{"formula": "(2×1) O adlayer at half-monolayer coverage in the threefold hollows of W(110), against amorphous SiO₂ with an OH density of 4.1 nm⁻²", "case": "initial uptake of bis(cyclopentadienyl)ruthenium with no inhibitor, under 10 Pa of precursor", "xc": "transition-state theory on rev-vdW-DF2//r²SCAN+rVV10 (no better than guessing on published processes)", "remark": "this method missed its lab check on sticking probabilities; first steps on ideal surfaces, not a film's selectivity; one patch of a glass that a learned potential made; the slab has a lower form; this approach missed its lab check on selectivity; uptake on O-covered W may be too high", "uptake-rate ratio, O-covered W over SiO₂, as log10, at 250 °C": 10.4, "uptake-rate ratio, O-covered W over SiO₂, as log10, at 350 °C": 8.0}